LaSb, (001) film, about 13 Å thick, with Lu for the outermost La by GGA-PBE => work function Φ 4.35 eV
orthorhombic Cu₂GeSe₃ in #44, (100)-oriented surface, film thickness 8.0 Å by GGA-PBEsol => work function Φ 5.05 eV
Zr₂VN₃ in #164, (101̄0)-oriented surface, film thickness 10.9 Å by GGA-PBEsol (remark: doubtful) => work function Φ 3.37 eV
CoAg₂Cu in #40, (100)-oriented surface, film thickness 8.6 Å by GGA-PBEsol => work function Φ 4.73 eV
SnAsSe3, Ga substituting for Sn in a sheet, 1 in 6 by GGA-PBE => work function Φ 4.92 eV
ordered Hf₀.₅Zr₀.₅N in #123, (110)-oriented surface, film thickness 6.8 Å by optB88-vdW => work function Φ 2.53 eV
AuAg in #166, (112̄0)-oriented surface, film thickness 8.8 Å by PW91 => work function Φ 4.63 eV
Pd in Fm-3m, (001) surface, 3.9 Å film by GGA-PBE => work function Φ 4.91 eV; vs expt.: Pd (Fm-3m): work function 5.1 eV